Computed values

Q: What does r2SCAN+rVV10 give for the reaction P-O + HBr → P-Br + H-O of one molecule with one P-O bond in borophosphosilicate glass with three B and two P to 14 Si (modelled as Si28B6P4O75) (at one 1.56 Å bond picked for a low transition state, with the attacked P bonded to 4 O, and the leaving O to 1 B and 1 P at an angle of 110° to the bond, in the product) (remark: the glass is a bond-switching model; other bonds change too)?
A: The atoms-in-molecules (AIM) charge on the P undergoing attack is 3.32 e, the Bader charge on the leaving O atom is -1.43 e, the q_Bader(Br of the molecule) is -0.30 e and the net atomic charge of the transferred H from Bader analysis is 0.61 e.